Computed values

Aluminum incorporated on the germanium sublattice in rutile GeO2 (P4_2/mnm, no. 136) (net spin 1 μB at charge 0 and 0 μB at charge -1) was studied in DD-r²SCAN, where its configuration-coordinate difference ΔQ between the q = 0 and q = -1 equilibrium geometries equals 2.31 amu^½ Å and its peak atomic displacement for the 0/-1 charge-state pair equals 0.19 Å.